DFT results

[HSE06] NaLi2Sc3N3Cl3 in Cm, -1.2% biaxial strain in the (010) plane: calculated band gap Eg = 4.80 eV
[rVV10] SeTeTi in P6̄m2: calculated band gap Eg = 0.00 eV